Simulation summary

## SrK6F8 (R-3, #148)
r2SCAN results
effective mass of electrons: 0.57 mₑ

## CaPtPd2 (P4/mmm, #123)
LDA results
density of states within about 0.2 eV of the Fermi energy: 0.924 states/eV per atom
mean carrier speed at the Fermi energy: 3.329 10⁵ m/s

## Ta3W (Immm, #71)
HSE12s+SOC results
calculated band gap Eg: 0.00 eV

## Zn8SeS3Te4 (C2)
HSE06 results
calculated minimum direct energy gap: 2.417 eV
harmonic mean of the directional hole effective masses: 0.361 mₑ